DFT results

TiCu4 (Pnma), (100) surface, 8.9 Å film / DFT-r2SCAN / surface formation energy: 1.93 J m-2
Zn2AuZr(110) (F-43m, no. 216), 11.4 Å thin film / r²SCAN+rVV10+SOC / surface formation energy: 1.51 J m-2
Ta5Mo (Cmmm), (010) surface, 20.8 Å film / DFT-r2SCAN / surface formation energy: 2.69 J m-2
hafnia(101) (P42/nmc, no. 137), 11.7 Å thin film / DFT-r2SCAN / surface formation energy: 1.34 J m-2
scandium aluminate(010) (P21/m, no. 11), 9.7 Å thin film / MACE-MPA-0 (machine-learned potential) / surface formation energy: 1.44 J m-2
ScAsSe(001) (Pnma, no. 62), 18.1 Å thin film / DFT-PBEsol / surface formation energy: 0.81 J m-2
AuBa3(11-20) (R-3m, no. 166), 6.9 Å thin film / DFT-r2SCAN / surface formation energy: 0.41 J m-2
La4SrSe5(110) (I4/mmm, no. 139), 6.0 Å thin film / HSEsol (remark: doubtful: it includes the strain energy of another functional's geometry) / surface formation energy: 0.54 J m-2
Au9Ti(010) (C2/m, no. 12), 4.0 Å thin film / HSEsol (remark: doubtful: it includes the strain energy of another functional's geometry) / surface formation energy: 1.26 J m-2
SnPd5(10-10) (R32, no. 155), 4.2 Å thin film / SevenNet-l3i5 (machine-learned potential) / surface formation energy: 1.41 J m-2
BiYO4(010) (C2/c, no. 15), 5.5 Å thin film / DFT-r2SCAN / surface formation energy: 1.40 J m-2
BiAs3(0001) (R-3m, no. 166), 7.3 Å thin film / WC (remark: doubtful: it includes the strain energy of another functional's geometry) / surface formation energy: 0.24 J m-2
AlZr2Si2(010) (C2/c, no. 15), 7.8 Å thin film / DFT-r2SCAN / surface formation energy: 1.73 J m-2
Zr4NbGa3 (I4/mcm), (101) surface, 4.7 Å film / DFT-r2SCAN / surface formation energy: 1.78 J m-2
beta-strontium cyanamide(10-10), 4.6 Å thin film / PET-MAD-S 1.6 (machine-learned potential) / surface formation energy: 1.04 J m-2
HfZr2 (Cmcm), (001) surface, 5.1 Å film / DFT-PBEsol / surface formation energy: 1.72 J m-2
MnBaPF(100) (P4/nmm, no. 129), 5.9 Å thin film / DFT-HSE06 (remark: doubtful: it includes the strain energy of another functional's geometry) / surface formation energy: 1.12 J m-2
Ru3Ta(0001) (R-3m, no. 166), 21.9 Å thin film / DFT-HSE06 (remark: doubtful: it includes the strain energy of another functional's geometry) / surface formation energy: 2.40 J m-2
ZnCdS2(010) (Cm, no. 8), 3.9 Å thin film / PBEsol+D3 (remark: doubtful: it includes the strain energy of another functional's geometry) / surface formation energy: 0.60 J m-2
Zr8CN2(010) (C2/m, no. 12), 7.7 Å thin film / DFT-r2SCAN / surface formation energy: 1.92 J m-2
Zn3HgSSe3(010) (Cm, no. 8), 4.0 Å thin film / PET-MAD-S 1.6 (machine-learned potential) / surface formation energy: 0.31 J m-2
lanthanum diselenide(100) (Immm, no. 71), 4.3 Å thin film / DFT (LDA) (remark: doubtful: it includes the strain energy of another functional's geometry) / surface formation energy: 0.63 J m-2
BaCaZn (P4/nmm), (110) surface, 8.1 Å film / PET-OMat-S (machine-learned potential) / surface formation energy: 0.34 J m-2
Zr3Fe (Cmcm), (100) surface, 6.5 Å film / EAM (force field) / surface formation energy: 1.93 J m-2